First-principles data

[GGA-PBE] trigonal ordered InAs0.5Sb0.5 [P3m1, No. 156] (remark: doubtful: it includes the strain energy of another functional's geometry): formation energy = -0.2 eV per atom
[GGA-PBEsol] cubic perovskite lead metastannate [Pm-3m, No. 221]: formation energy = -1.5 eV per atom
[optB88-vdW] HfTa3Si4 [Pmmn] (remark: doubtful: it includes the strain energy of another functional's geometry): formation energy = -0.2 eV per atom
[rev-vdW-DF2] trigonal AlSbNP [P3m1, No. 156]: formation energy = -0.2 eV per atom
[SCAN] Li2SrTaNbSe7 [Cmmm] (remark: doubtful: it includes the strain energy of another functional's geometry): formation energy = -1.0 eV per atom
[SevenNet-l3i5+D3(BJ) (machine-learned potential)] La2ScAlO6 [P4/mmm]: formation energy = -3.4 eV per atom
[PET-OMAD-S (machine-learned potential)] monoclinic CdBe3Se2Te2 [Pm, No. 6]: formation energy = -0.5 eV per atom
[r²SCAN] PtPdSi2 [Pm]: formation energy = -0.6 eV per atom
[TPSS] trigonal ordered Si1.5Ge0.5C [P3m1, No. 156] (remark: doubtful: it includes the strain energy of another functional's geometry): formation energy = 0.1 eV per atom
[vdW-DF-cx] monoclinic ordered W0.25Mo0.75Se0.5Te1.5 [Cm, No. 8] (remark: doubtful: it includes the strain energy of another functional's geometry): formation energy = -0.3 eV per atom
[GGA-PBEsol] monoclinic ordered In0.5Ga0.5N [Cm, No. 8]: formation energy = -0.2 eV per atom
[rev-vdW-DF2] MgCuO2 [P4mm]: formation energy = -1.6 eV per atom
[GGA-PBE] hexagonal Pt6Ge2Si [P-6, No. 174]: formation energy = -0.4 eV per atom
[DFT-LDA] rhombohedral CdZn6Se3Te4 [R3m, No. 160]: formation energy = -0.5 eV per atom
[GGA-PBEsol] tetragonal Ag2NiGeTe4 [I-42m, No. 121]: formation energy = 0.1 eV per atom
[GGA-PBE] tetragonal Cs2SnClI5 [I4mm, No. 107]: formation energy = -1.1 eV per atom
[MACE-MPA-0 (machine-learned potential)] TiTaNb2N4 [R-3m]: formation energy = -1.2 eV per atom
[SevenNet-0 (machine-learned potential)] trigonal HfSnSO [P3m1, No. 156] (remark: doubtful: it relaxed to a cell whose proportions differ from the given one's by over 8%): formation energy = -1.6 eV per atom
[GGA-PBEsol] double perovskite ScBa2TaO6, P4/mmm atomic arrangement with 100% mixed pairs: formation energy = -3.3 eV per atom
[PBE+rVV10L] trigonal ZrSn2S6 [P-3m1, No. 164] (remark: doubtful: it includes the strain energy of another functional's geometry): formation energy = -0.9 eV per atom
[PET-OMat-S (machine-learned potential)] monoclinic CaNiCl5 [C2/c, No. 15]: formation energy = -1.4 eV per atom
[GGA-PBE] tetragonal ordered Pt3Sb0.5As0.5 [I4mm, No. 107]: formation energy = -0.1 eV per atom
[GGA-PBE] hexagonal cesium manganese iodide [P63/mmc, No. 194]: formation energy = -1.0 eV per atom
[DFT-LDA] TaRu3 [Pm-3m] (remark: doubtful: it includes the strain energy of another functional's geometry): formation energy = -0.1 eV per atom